Relaxed structures from a DFT study of these cases:
- a layer of atomic O on the TiN(100) surface; 5.6 O atoms/nm²
- subsurface interstitial O under the TiN(100) surface
- inward diffusion of O at the TiN(100) surface
- outward diffusion of O at the TiN(100) surface
- the transition state for diffusion of O into the TiN(100) surface

They can include metastable forms, forms that only their symmetry keeps from distorting, and reference structures, such as a clean host or a free molecule. Many lattices were held, and may come from another functional. Learned potentials proposed many of the starting structures, and made any amorphous part.

A slab (48 N, 4 O and 48 Ti atoms), relaxed in rev-vdW-DF2 with the first 32 atoms held:
100
Lattice="8.4645 0 0 0 8.4645 0 0 0 24.1" pbc="T T F"
N 0 0 5.5
Ti 2.116 0 5.5
N 4.232 0 5.5
Ti 6.348 0 5.5
Ti 0 2.116 5.5
N 2.116 2.116 5.5
Ti 4.232 2.116 5.5
N 6.348 2.116 5.5
N 0 4.232 5.5
Ti 2.116 4.232 5.5
N 4.232 4.232 5.5
Ti 6.348 4.232 5.5
Ti 0 6.348 5.5
N 2.116 6.348 5.5
Ti 4.232 6.348 5.5
N 6.348 6.348 5.5
Ti 0 0 7.616
N 2.116 0 7.616
Ti 4.232 0 7.616
N 6.348 0 7.616
N 0 2.116 7.616
Ti 2.116 2.116 7.616
N 4.232 2.116 7.616
Ti 6.348 2.116 7.616
Ti 0 4.232 7.616
N 2.116 4.232 7.616
Ti 4.232 4.232 7.616
N 6.348 4.232 7.616
N 0 6.348 7.616
Ti 2.116 6.348 7.616
N 4.232 6.348 7.616
Ti 6.348 6.348 7.616
N 0 0 9.748
Ti 2.116 0 9.728
N 4.232 0 9.748
Ti 6.348 0 9.728
Ti 0 2.116 9.728
N 2.116 2.116 9.721
Ti 4.232 2.116 9.728
N 6.348 2.116 9.721
N 0 4.232 9.748
Ti 2.116 4.232 9.728
N 4.232 4.232 9.748
Ti 6.348 4.232 9.729
Ti 0 6.349 9.728
N 2.116 6.348 9.721
Ti 4.232 6.348 9.728
N 6.348 6.348 9.721
N 2.116 0 11.838
N 6.348 0 11.838
N 0 2.116 11.838
Ti 2.116 2.116 11.819
N 4.232 2.116 11.838
Ti 6.348 2.116 11.819
N 2.116 4.232 11.838
N 6.348 4.232 11.838
N 0 6.348 11.838
Ti 2.116 6.348 11.819
N 4.232 6.348 11.838
Ti 6.349 6.348 11.819
Ti 0 0 11.898
Ti 4.232 0 11.898
Ti 0 4.232 11.898
Ti 4.232 4.232 11.898
N 2.116 2.116 13.92
N 6.348 2.116 13.92
N 2.116 6.348 13.92
N 6.349 6.348 13.92
N 0 0 14.005
Ti 2.116 0 13.992
N 4.232 0 14.005
Ti 6.348 0 13.992
Ti 0 2.116 13.99
Ti 4.232 2.116 13.993
N 0 4.232 14.005
Ti 2.116 4.232 13.991
N 4.232 4.232 14.005
Ti 6.348 4.232 13.992
Ti 0 6.348 13.993
Ti 4.232 6.348 13.99
Ti 0 0.001 15.992
Ti 0 4.231 15.992
Ti 4.233 4.233 15.992
Ti 4.232 8.463 15.992
N 2.116 0 16.071
N 6.348 0 16.069
N 0 2.116 16.069
N 4.232 2.116 16.071
N 2.116 4.232 16.069
N 6.348 4.232 16.071
N 0 6.348 16.071
N 4.232 6.348 16.069
Ti 2.115 2.117 16.62
Ti 6.35 2.115 16.62
Ti 2.118 6.347 16.62
Ti 6.347 6.349 16.62
O 2.105 2.12 18.254
O 6.361 2.112 18.254
O 2.128 6.344 18.254
O 6.337 6.352 18.254

A slab (48 N, 4 O and 48 Ti atoms), relaxed in rev-vdW-DF2 with the first 32 atoms held:
100
Lattice="8.4645 0 0 0 8.4645 0 0 0 24.1" pbc="T T F"
N 0 0 5.5
Ti 2.116 0 5.5
N 4.232 0 5.5
Ti 6.348 0 5.5
Ti 0 2.116 5.5
N 2.116 2.116 5.5
Ti 4.232 2.116 5.5
N 6.348 2.116 5.5
N 0 4.232 5.5
Ti 2.116 4.232 5.5
N 4.232 4.232 5.5
Ti 6.348 4.232 5.5
Ti 0 6.348 5.5
N 2.116 6.348 5.5
Ti 4.232 6.348 5.5
N 6.348 6.348 5.5
Ti 0 0 7.616
N 2.116 0 7.616
Ti 4.232 0 7.616
N 6.348 0 7.616
N 0 2.116 7.616
Ti 2.116 2.116 7.616
N 4.232 2.116 7.616
Ti 6.348 2.116 7.616
Ti 0 4.232 7.616
N 2.116 4.232 7.616
Ti 4.232 4.232 7.616
N 6.348 4.232 7.616
N 0 6.348 7.616
Ti 2.116 6.348 7.616
N 4.232 6.348 7.616
Ti 6.348 6.348 7.616
N 4.232 0 9.746
Ti 6.348 0.001 9.739
N 2.115 2.117 9.72
Ti 4.234 2.116 9.739
N 6.349 2.117 9.744
N 0 4.233 9.722
Ti 2.118 4.236 9.735
N 4.231 4.233 9.745
N 2.115 6.347 9.72
Ti 4.23 6.348 9.731
N 6.349 6.347 9.72
Ti 0.003 6.351 9.735
N 0 8.464 9.745
Ti 2.116 8.462 9.731
Ti 8.463 2.113 9.754
Ti 6.345 4.231 9.754
N 0.002 2.121 11.849
Ti 2.114 2.121 11.823
N 4.23 2.118 11.836
Ti 0.002 4.235 11.834
N 2.112 4.235 11.848
N 6.353 4.234 11.849
N 0.003 6.344 11.848
Ti 2.112 6.344 11.817
N 4.23 6.346 11.833
Ti 6.353 6.346 11.823
N 2.114 8.462 11.833
N 6.351 8.462 11.836
Ti 6.351 2.119 11.885
Ti 4.231 4.236 11.893
Ti 0.003 8.463 11.893
Ti 4.229 8.461 11.894
N 2.114 2.124 13.944
Ti 4.154 2.122 13.947
N 2.111 6.343 13.93
N 6.356 6.346 13.944
Ti 6.354 8.386 13.947
N 4.232 0 13.99
N 6.35 2.117 14.005
Ti 0.071 2.166 13.961
N 0.006 4.238 13.985
N 4.229 4.233 14.005
Ti 2.071 4.252 14.034
Ti 6.398 4.303 13.961
Ti 0.02 6.304 14.034
Ti 4.21 6.345 13.975
Ti 2.113 8.443 13.974
N 0 8.462 14.005
Ti 0.011 0.001 15.983
N 2.122 0.002 16.046
Ti 6.35 2.117 15.961
Ti 4.233 4.242 15.983
N 4.234 6.355 16.046
Ti 4.225 8.458 15.974
N 6.344 0.034 16.064
N 4.266 2.112 16.064
N 8.432 2.074 16.075
N 2.171 4.232 16.084
N 6.306 4.2 16.075
N -0.001 6.404 16.084
Ti 8.445 4.214 16.523
Ti 2.155 2.095 16.609
Ti 2.141 6.373 16.634
Ti 6.326 6.388 16.609
O 2.289 1.976 18.233
O 8.394 4.164 18.156
O 6.206 6.525 18.233
O 2.252 6.484 18.258

A slab (48 N, 4 O and 48 Ti atoms), relaxed in rev-vdW-DF2 with the first 32 atoms held:
100
Lattice="8.4645 0 0 0 8.4645 0 0 0 24.1" pbc="T T F"
N 0 0 5.5
Ti 2.116 0 5.5
N 4.232 0 5.5
Ti 6.348 0 5.5
Ti 0 2.116 5.5
N 2.116 2.116 5.5
Ti 4.232 2.116 5.5
N 6.348 2.116 5.5
N 0 4.232 5.5
Ti 2.116 4.232 5.5
N 4.232 4.232 5.5
Ti 6.348 4.232 5.5
Ti 0 6.348 5.5
N 2.116 6.348 5.5
Ti 4.232 6.348 5.5
N 6.348 6.348 5.5
Ti 0 0 7.616
N 2.116 0 7.616
Ti 4.232 0 7.616
N 6.348 0 7.616
N 0 2.116 7.616
Ti 2.116 2.116 7.616
N 4.232 2.116 7.616
Ti 6.348 2.116 7.616
Ti 0 4.232 7.616
N 2.116 4.232 7.616
Ti 4.232 4.232 7.616
N 6.348 4.232 7.616
N 0 6.348 7.616
Ti 2.116 6.348 7.616
N 4.232 6.348 7.616
Ti 6.348 6.348 7.616
N 4.231 0 9.746
Ti 6.347 0 9.738
N 2.116 2.117 9.722
N 6.348 2.117 9.745
Ti 8.461 2.115 9.737
N 0.001 4.232 9.745
Ti 2.115 4.238 9.737
N 4.233 4.233 9.728
Ti 6.352 4.232 9.746
Ti 0.001 6.348 9.727
N 2.117 6.348 9.721
Ti 4.23 6.35 9.733
N 6.347 6.347 9.716
N 0 8.464 9.749
Ti 2.116 8.46 9.726
Ti 4.235 2.115 9.753
N 0.002 2.115 11.836
Ti 2.119 2.12 11.828
N 4.231 2.121 11.847
N 2.122 4.236 11.848
Ti 4.223 4.228 11.844
N 6.349 4.231 11.846
N 0.001 6.345 11.834
Ti 2.116 6.344 11.816
N 4.227 6.347 11.845
Ti 6.346 6.347 11.813
N 2.116 8.46 11.835
N 6.345 8.461 11.835
Ti 4.226 0.008 11.887
Ti 6.346 2.114 11.882
Ti 0.013 4.233 11.886
Ti 0.002 8.46 11.898
Ti 0.083 2.106 13.95
N 2.12 2.121 13.947
N 2.113 6.348 13.928
N 6.339 6.341 13.93
Ti 6.343 8.371 13.949
N 4.225 0.006 13.995
N 6.351 2.108 13.997
Ti 4.162 2.166 13.954
N 0.011 4.225 13.992
N 4.233 4.243 14.016
Ti 2.16 4.26 14.017
Ti 6.309 4.311 13.962
Ti 0.005 6.342 13.983
Ti 4.223 6.318 14.019
Ti 2.104 8.439 13.989
N 8.457 8.455 14.001
Ti 6.357 2.107 15.946
Ti 4.223 0.002 15.97
Ti 0.008 4.238 15.965
N 6.448 4.152 16.007
N 4.199 6.459 16.038
Ti 8.431 8.424 15.993
N 2.097 0.003 16.06
N 6.33 0.01 16.055
N 4.273 2.116 16.097
N 8.435 2.096 16.075
N 2.103 4.243 16.085
N 8.425 6.33 16.073
Ti 4.293 4.274 16.388
Ti 2.104 2.112 16.586
Ti 2.083 6.376 16.627
Ti 6.287 6.32 16.877
O 4.911 4.81 17.876
O 2.101 2.109 18.225
O 2.037 6.434 18.259
O 6.689 6.896 18.358

A slab (48 N, 4 O and 48 Ti atoms), relaxed in rev-vdW-DF2 with the first 32 atoms held:
100
Lattice="8.4645 0 0 0 8.4645 0 0 0 24.1" pbc="T T F"
N 0 0 5.5
Ti 2.116 0 5.5
N 4.232 0 5.5
Ti 6.348 0 5.5
Ti 0 2.116 5.5
N 2.116 2.116 5.5
Ti 4.232 2.116 5.5
N 6.348 2.116 5.5
N 0 4.232 5.5
Ti 2.116 4.232 5.5
N 4.232 4.232 5.5
Ti 6.348 4.232 5.5
Ti 0 6.348 5.5
N 2.116 6.348 5.5
Ti 4.232 6.348 5.5
N 6.348 6.348 5.5
Ti 0 0 7.616
N 2.116 0 7.616
Ti 4.232 0 7.616
N 6.348 0 7.616
N 0 2.116 7.616
Ti 2.116 2.116 7.616
N 4.232 2.116 7.616
Ti 6.348 2.116 7.616
Ti 0 4.232 7.616
N 2.116 4.232 7.616
Ti 4.232 4.232 7.616
N 6.348 4.232 7.616
N 0 6.348 7.616
Ti 2.116 6.348 7.616
N 4.232 6.348 7.616
Ti 6.348 6.348 7.616
N 0 0 9.745
Ti 2.114 0 9.735
N 2.115 2.118 9.726
Ti 4.231 2.116 9.74
N 6.346 2.114 9.735
Ti 8.463 2.111 9.744
N 0.001 4.233 9.71
Ti 2.122 4.235 9.734
N 4.232 4.232 9.745
Ti 6.343 4.231 9.744
N 2.116 6.349 9.72
Ti 4.232 6.347 9.735
N 6.35 6.348 9.726
Ti 0.003 6.354 9.734
Ti 6.349 8.464 9.74
N 4.231 -0.001 9.757
N 2.112 0.001 11.844
Ti 2.115 2.119 11.837
N 4.226 2.117 11.846
N 8.46 2.121 11.836
N 2.117 4.237 11.84
N 6.353 4.227 11.836
Ti 8.458 4.226 11.802
N 0.004 6.349 11.84
N 4.233 6.345 11.844
Ti 6.352 6.347 11.837
Ti 2.122 6.354 11.82
N 6.349 8.458 11.846
Ti 0 0.011 11.889
Ti 6.34 2.108 11.867
Ti 4.243 4.232 11.889
Ti 4.228 8.46 11.912
N 0.013 4.245 13.918
N 2.123 6.355 13.935
N 8.459 0.011 13.982
N 2.102 2.132 13.985
Ti 4.183 2.103 13.966
N 6.325 2.092 14.004
Ti 0.021 2.2 13.96
N 4.243 4.227 13.982
Ti 2.057 4.253 14
Ti 6.432 4.253 13.96
Ti 0.021 6.289 14
Ti 4.228 6.348 13.983
N 6.364 6.334 13.985
Ti 6.335 8.415 13.966
Ti 2.116 8.46 13.983
N 4.222 8.454 14.017
Ti 0.015 0.015 15.943
Ti 4.247 4.247 15.943
N 8.398 2.116 15.981
N 6.347 4.166 15.981
N 2.258 4.253 15.983
N 0.02 6.491 15.983
Ti 4.186 8.418 16.001
N 2.089 0.042 16.11
N 4.196 2.113 16.12
N 4.274 6.321 16.11
N 6.346 8.428 16.12
Ti 6.256 2.024 16.167
Ti 1.904 2.339 16.474
Ti 6.572 6.135 16.475
Ti 2.061 6.293 16.55
Ti 7.897 3.663 17.539
O 6.695 2.462 18.011
O 1.168 2.919 18.018
O 7.154 5.399 18.018
O 1.97 6.202 18.192

A slab (48 N, 4 O and 48 Ti atoms), relaxed in rev-vdW-DF2 with the first 32 atoms held:
100
Lattice="8.4645 0 0 0 8.4645 0 0 0 24.1" pbc="T T F"
N 0 0 5.5
Ti 2.116 0 5.5
N 4.232 0 5.5
Ti 6.348 0 5.5
Ti 0 2.116 5.5
N 2.116 2.116 5.5
Ti 4.232 2.116 5.5
N 6.348 2.116 5.5
N 0 4.232 5.5
Ti 2.116 4.232 5.5
N 4.232 4.232 5.5
Ti 6.348 4.232 5.5
Ti 0 6.348 5.5
N 2.116 6.348 5.5
Ti 4.232 6.348 5.5
N 6.348 6.348 5.5
Ti 0 0 7.616
N 2.116 0 7.616
Ti 4.232 0 7.616
N 6.348 0 7.616
N 0 2.116 7.616
Ti 2.116 2.116 7.616
N 4.232 2.116 7.616
Ti 6.348 2.116 7.616
Ti 0 4.232 7.616
N 2.116 4.232 7.616
Ti 4.232 4.232 7.616
N 6.348 4.232 7.616
N 0 6.348 7.616
Ti 2.116 6.348 7.616
N 4.232 6.348 7.616
Ti 6.348 6.348 7.616
N 8.46 0.005 9.742
N 2.114 2.117 9.717
Ti 4.236 2.11 9.749
Ti 8.458 2.103 9.737
N 0.003 4.236 9.682
Ti 2.135 4.232 9.722
Ti 6.337 4.229 9.71
N 2.118 6.348 9.72
N 6.344 6.344 9.741
Ti 8.458 6.372 9.736
Ti 2.114 8.463 9.741
Ti 6.344 0.001 9.756
N 6.347 2.117 9.752
N 4.237 4.229 9.753
Ti 4.235 6.349 9.754
N 4.229 8.462 9.76
Ti 8.453 4.25 11.733
N 2.105 0 11.843
Ti 2.121 2.114 11.825
N 4.227 2.11 11.842
N 2.127 4.231 11.821
Ti 2.133 6.346 11.826
N 8.46 6.362 11.798
Ti 8.449 0.013 11.88
Ti 6.332 2.125 11.904
N 8.459 2.126 11.867
Ti 4.251 4.223 11.894
N 6.351 4.227 11.89
N 4.229 6.339 11.852
Ti 6.324 6.325 11.874
Ti 4.23 8.46 11.907
N 6.343 8.46 11.857
N 0.076 4.326 13.684
Ti 4.159 2.1 13.948
Ti 0.042 6.315 13.88
Ti 2.062 0.013 13.976
N 8.438 0.031 14.014
N 2.085 2.114 13.964
Ti 0.05 2.226 13.964
Ti 2.052 4.215 13.984
N 4.256 4.199 14.004
N 2.109 6.335 13.999
Ti 4.168 6.311 13.953
N 4.202 8.445 14.005
Ti 6.345 8.417 13.981
N 6.332 2.103 14.057
N 6.321 6.31 14.071
Ti 6.56 4.22 14.232
O 7.933 3.378 15.571
N 8.421 6.288 15.904
Ti 4.136 0.032 15.976
N 2.142 4.143 15.978
Ti 4.131 4.081 15.993
Ti 8.45 8.374 16.04
N 4.209 2.05 16.086
Ti 6.488 2.112 16.099
N 2.077 8.386 16.109
N 6.239 8.411 16.097
N 4.121 6.343 16.153
N 6.013 4.249 16.255
Ti 6.127 6.371 16.299
Ti 2.05 6.199 16.371
Ti 1.957 2.058 16.735
N 8.363 1.554 16.869
Ti 8.217 4.864 17.13
O 1.32 5.614 17.931
O 6.912 5.893 17.938
O 2.331 2.203 18.331

A slab (48 N, 4 O and 48 Ti atoms), relaxed in rev-vdW-DF2 with the first 32 atoms held:
100
Lattice="8.4645 0 0 0 8.4645 0 0 0 24.1" pbc="T T F"
N 0 0 5.5
Ti 2.116 0 5.5
N 4.232 0 5.5
Ti 6.348 0 5.5
Ti 0 2.116 5.5
N 2.116 2.116 5.5
Ti 4.232 2.116 5.5
N 6.348 2.116 5.5
N 0 4.232 5.5
Ti 2.116 4.232 5.5
N 4.232 4.232 5.5
Ti 6.348 4.232 5.5
Ti 0 6.348 5.5
N 2.116 6.348 5.5
Ti 4.232 6.348 5.5
N 6.348 6.348 5.5
Ti 0 0 7.616
N 2.116 0 7.616
Ti 4.232 0 7.616
N 6.348 0 7.616
N 0 2.116 7.616
Ti 2.116 2.116 7.616
N 4.232 2.116 7.616
Ti 6.348 2.116 7.616
Ti 0 4.232 7.616
N 2.116 4.232 7.616
Ti 4.232 4.232 7.616
N 6.348 4.232 7.616
N 0 6.348 7.616
Ti 2.116 6.348 7.616
N 4.232 6.348 7.616
Ti 6.348 6.348 7.616
Ti 2.092 0.006 9.735
Ti 6.362 0.006 9.738
N 8.46 0.004 9.742
N 2.12 2.12 9.741
Ti 4.236 2.127 9.71
Ti 6.355 4.229 9.748
N 2.117 6.347 9.72
Ti 4.232 6.33 9.722
N 6.348 6.35 9.717
Ti 0.002 6.351 9.74
N 4.228 8.462 9.682
Ti -0.001 2.12 9.756
N 6.348 2.117 9.751
N 0.003 4.236 9.76
Ti 2.115 4.23 9.754
N 4.235 4.228 9.754
Ti 4.215 0.012 11.733
N 2.102 0.005 11.798
N 6.354 4.237 11.841
Ti 2.12 6.33 11.826
N 4.233 6.337 11.821
Ti 6.35 6.341 11.824
N 0 6.36 11.844
N 6.339 0.006 11.864
Ti 8.451 0.015 11.881
N 0.005 2.121 11.857
Ti 2.14 2.141 11.874
N 4.238 2.113 11.889
Ti 6.34 2.135 11.903
Ti 0.004 4.234 11.907
N 2.126 4.235 11.852
Ti 4.242 4.212 11.897
N 4.138 8.389 13.684
Ti 6.365 4.304 13.949
Ti 2.148 8.422 13.881
N 8.435 0.026 14.014
Ti 0.046 2.118 13.982
N 4.265 4.208 14.006
N 0.02 4.262 14.006
Ti 2.154 4.296 13.954
N 2.129 6.356 13.999
Ti 4.25 6.412 13.983
N 6.35 6.38 13.964
Ti 8.451 6.404 13.977
Ti 6.24 8.415 13.956
N 2.155 2.143 14.072
N 6.36 2.132 14.058
Ti 4.247 1.9 14.237
O 5.094 0.523 15.574
N 2.178 0.045 15.903
Ti 0.091 0.012 16.043
Ti 4.385 4.333 15.994
Ti 8.432 4.329 15.976
N 4.321 6.322 15.979
Ti 6.355 1.971 16.104
N 0.054 2.226 16.096
N 6.415 4.258 16.087
N 0.077 6.389 16.11
N 2.123 4.342 16.154
Ti 2.093 2.336 16.301
N 4.221 2.449 16.255
Ti 2.266 6.411 16.371
Ti 6.404 6.512 16.735
N 6.92 0.11 16.885
Ti 3.603 0.245 17.127
O 2.574 1.552 17.937
O 2.849 7.143 17.931
O 6.255 6.138 18.33

A slab (48 N, 4 O and 48 Ti atoms), relaxed in rev-vdW-DF2 with the first 32 atoms held:
100
Lattice="8.4645 0 0 0 8.4645 0 0 0 24.1" pbc="T T F"
N 0 0 5.5
Ti 2.116 0 5.5
N 4.232 0 5.5
Ti 6.348 0 5.5
Ti 0 2.116 5.5
N 2.116 2.116 5.5
Ti 4.232 2.116 5.5
N 6.348 2.116 5.5
N 0 4.232 5.5
Ti 2.116 4.232 5.5
N 4.232 4.232 5.5
Ti 6.348 4.232 5.5
Ti 0 6.348 5.5
N 2.116 6.348 5.5
Ti 4.232 6.348 5.5
N 6.348 6.348 5.5
Ti 0 0 7.616
N 2.116 0 7.616
Ti 4.232 0 7.616
N 6.348 0 7.616
N 0 2.116 7.616
Ti 2.116 2.116 7.616
N 4.232 2.116 7.616
Ti 6.348 2.116 7.616
Ti 0 4.232 7.616
N 2.116 4.232 7.616
Ti 4.232 4.232 7.616
N 6.348 4.232 7.616
N 0 6.348 7.616
Ti 2.116 6.348 7.616
N 4.232 6.348 7.616
Ti 6.348 6.348 7.616
N 0.001 0 9.746
N 4.23 0.004 9.74
N 2.116 2.117 9.719
Ti 4.234 2.113 9.739
N 6.349 2.116 9.744
Ti 8.463 2.118 9.733
N 0.002 4.233 9.749
Ti 2.119 4.24 9.721
N 4.232 4.229 9.744
Ti 6.346 4.234 9.735
Ti 0.004 6.348 9.726
N 2.116 6.349 9.711
N 6.35 6.348 9.71
Ti 4.229 6.352 9.75
Ti 2.116 8.457 9.725
Ti 6.349 8.461 9.744
N 0.004 2.117 11.834
Ti 2.11 2.117 11.82
N 4.231 2.109 11.83
N 2.118 4.236 11.839
N 6.349 4.233 11.836
N 4.232 6.347 11.823
Ti 6.367 6.348 11.809
N 0.002 6.35 11.827
Ti 2.102 6.351 11.804
N 2.117 8.463 11.837
N 6.348 8.46 11.839
Ti 0.002 0.008 11.887
Ti 4.231 0.018 11.868
Ti 6.356 2.114 11.882
Ti 0.006 4.227 11.898
Ti 4.228 4.208 11.889
Ti 0.086 2.126 13.943
N 2.114 2.119 13.939
Ti 4.154 2.107 13.926
Ti 4.204 6.348 13.851
N 6.347 6.347 13.92
N 2.125 6.351 13.927
Ti 6.321 8.376 13.949
N 8.46 0.006 13.986
N 6.355 2.114 14.004
N 0.005 4.239 13.999
N 4.234 4.218 13.998
Ti 2.128 4.284 14.008
Ti 6.342 4.322 13.953
Ti 0.03 6.351 13.973
Ti 2.133 8.426 14.002
N 4.231 8.453 14.022
Ti 6.39 2.117 15.949
O 4.464 6.223 15.925
Ti 8.453 0.012 15.96
Ti 4.213 4.089 15.981
Ti 0.009 4.251 15.982
N 8.434 6.363 16.048
N 2.048 0.023 16.058
Ti 4.217 0.037 16.08
N 6.354 0.023 16.093
N 4.235 2.088 16.112
N 8.437 2.131 16.089
N 6.348 4.196 16.086
N 2.139 4.281 16.132
Ti 2.064 2.119 16.622
Ti 6.438 6.335 16.723
Ti 1.979 6.479 16.941
N 3.988 6.881 17.214
O 2.083 2.108 18.263
O 6.668 6.092 18.327
O 1.455 6.687 18.473

A slab (48 N, 4 O and 48 Ti atoms), relaxed in rev-vdW-DF2 with the first 32 atoms held:
100
Lattice="8.4645 0 0 0 8.4645 0 0 0 24.1" pbc="T T F"
N 0 0 5.5
Ti 2.116 0 5.5
N 4.232 0 5.5
Ti 6.348 0 5.5
Ti 0 2.116 5.5
N 2.116 2.116 5.5
Ti 4.232 2.116 5.5
N 6.348 2.116 5.5
N 0 4.232 5.5
Ti 2.116 4.232 5.5
N 4.232 4.232 5.5
Ti 6.348 4.232 5.5
Ti 0 6.348 5.5
N 2.116 6.348 5.5
Ti 4.232 6.348 5.5
N 6.348 6.348 5.5
Ti 0 0 7.616
N 2.116 0 7.616
Ti 4.232 0 7.616
N 6.348 0 7.616
N 0 2.116 7.616
Ti 2.116 2.116 7.616
N 4.232 2.116 7.616
Ti 6.348 2.116 7.616
Ti 0 4.232 7.616
N 2.116 4.232 7.616
Ti 4.232 4.232 7.616
N 6.348 4.232 7.616
N 0 6.348 7.616
Ti 2.116 6.348 7.616
N 4.232 6.348 7.616
Ti 6.348 6.348 7.616
Ti 2.106 0.006 9.741
N 2.1 2.122 9.717
Ti 4.217 2.143 9.703
Ti 8.46 2.114 9.73
Ti 2.109 4.24 9.747
N 4.227 4.249 9.747
Ti 6.346 4.227 9.73
Ti 0.007 6.341 9.747
N 2.118 6.35 9.73
Ti 4.239 6.338 9.741
N 6.354 6.333 9.717
Ti 6.375 8.449 9.703
N 0.017 8.459 9.747
N 4.233 0.001 9.754
N 6.346 2.114 9.764
N 0 4.232 9.764
N 4.084 2.263 11.661
N 6.495 8.316 11.662
Ti 2.103 2.124 11.837
Ti 6.352 2.12 11.843
Ti 6.357 6.336 11.837
Ti 2.13 6.362 11.85
Ti 4.228 8.46 11.796
Ti 0.026 0.001 11.938
N 2.148 0.004 11.878
N 8.445 2.116 11.877
N 6.348 4.213 11.877
Ti 8.455 4.222 11.949
N 2.104 4.251 11.867
Ti 4.233 4.258 11.939
N 0.019 6.336 11.867
N 4.237 6.38 11.878
O 5.28 1.048 13.015
Ti 0.078 2.11 14.049
N 2.137 2.111 13.998
Ti 2.136 4.255 14.019
Ti 6.342 4.31 14.049
N 2.113 6.345 13.98
Ti 0.023 6.368 14.018
N 6.343 6.369 13.998
N 8.444 0.001 14.08
Ti 4.149 2.109 14.147
N 0.018 4.25 14.06
N 4.234 4.211 14.08
Ti 4.208 6.335 14.077
Ti 2.103 8.44 14.077
Ti 6.341 8.381 14.147
N 6.511 2.278 14.322
N 4.11 8.342 14.397
Ti 0.05 4.283 16.045
N 2.123 4.249 16.147
Ti 4.22 4.271 16.08
N 0.016 6.355 16.145
Ti 0.039 8.452 16.081
N 6.368 0.013 16.19
N 0.021 2.139 16.207
N 4.245 2.135 16.19
Ti 6.42 2.187 16.158
N 6.371 4.253 16.206
N 4.229 6.328 16.227
Ti 4.181 8.414 16.232
N 2.095 8.461 16.225
Ti 2.115 2.143 16.731
Ti 2.098 6.331 16.744
Ti 6.375 6.347 16.731
O 2.142 2.168 18.372
O 2.068 6.311 18.383
O 6.409 6.377 18.372

A slab (48 N, 4 O and 48 Ti atoms), relaxed in rev-vdW-DF2 with the first 32 atoms held:
100
Lattice="8.4645 0 0 0 8.4645 0 0 0 24.1" pbc="T T F"
N 0 0 5.5
Ti 2.116 0 5.5
N 4.232 0 5.5
Ti 6.348 0 5.5
Ti 0 2.116 5.5
N 2.116 2.116 5.5
Ti 4.232 2.116 5.5
N 6.348 2.116 5.5
N 0 4.232 5.5
Ti 2.116 4.232 5.5
N 4.232 4.232 5.5
Ti 6.348 4.232 5.5
Ti 0 6.348 5.5
N 2.116 6.348 5.5
Ti 4.232 6.348 5.5
N 6.348 6.348 5.5
Ti 0 0 7.616
N 2.116 0 7.616
Ti 4.232 0 7.616
N 6.348 0 7.616
N 0 2.116 7.616
Ti 2.116 2.116 7.616
N 4.232 2.116 7.616
Ti 6.348 2.116 7.616
Ti 0 4.232 7.616
N 2.116 4.232 7.616
Ti 4.232 4.232 7.616
N 6.348 4.232 7.616
N 0 6.348 7.616
Ti 2.116 6.348 7.616
N 4.232 6.348 7.616
Ti 6.348 6.348 7.616
N 8.46 0.016 9.747
Ti 0.01 2.1 9.743
N 2.122 2.097 9.72
Ti 2.148 4.229 9.7
N 4.248 4.228 9.747
Ti 6.333 4.242 9.743
N 8.462 4.23 9.737
Ti 4.217 6.347 9.729
N 6.329 6.354 9.72
Ti 8.461 6.38 9.7
Ti 2.115 8.449 9.729
Ti 6.337 0.005 9.756
Ti 4.237 2.105 9.756
N 6.35 2.118 9.761
N 2.115 6.347 9.759
N 4.23 8.462 9.766
N 8.322 6.5 11.65
N 2.268 4.089 11.65
Ti 8.437 4.204 11.753
N 6.336 0.014 11.871
Ti 8.462 0.029 11.936
N 0.008 2.143 11.879
Ti 2.128 2.12 11.852
N 4.247 2.104 11.871
Ti 6.356 2.124 11.939
Ti 4.262 4.23 11.936
N 6.376 4.24 11.879
Ti 2.095 6.327 11.889
N 4.21 6.349 11.865
Ti 6.352 6.36 11.852
N 2.117 8.442 11.865
Ti 4.222 8.454 11.945
O 0.989 5.222 12.994
Ti 0.067 2.121 14.042
N 2.114 2.145 14.002
Ti 4.165 2.146 13.998
Ti 6.354 4.299 14.042
N 6.378 6.346 14.002
Ti 6.378 8.397 13.999
N 4.248 0.016 14.058
N 6.342 2.109 14.085
N 4.215 4.241 14.083
Ti 4.209 6.351 14.069
N 0.009 8.447 14.084
Ti 2.119 8.441 14.069
Ti 2.107 4.227 14.197
Ti 8.459 6.339 14.197
N 2.258 6.491 14.229
N 8.342 4.109 14.451
Ti 4.24 0.008 16.047
Ti 6.313 2.08 16.046
Ti 0.03 0.048 16.089
Ti 4.28 4.262 16.089
N 2.135 0.036 16.177
N 6.35 0.032 16.163
N 4.265 2.118 16.162
N 2.138 4.229 16.198
N 4.268 6.367 16.177
N 8.461 6.37 16.198
N 8.44 2.091 16.257
N 6.323 4.207 16.255
Ti 8.402 4.17 16.28
Ti 2.163 2.12 16.726
Ti 2.137 6.369 16.711
Ti 6.353 6.394 16.725
O 2.205 2.127 18.368
O 2.125 6.357 18.353
O 6.359 6.424 18.367
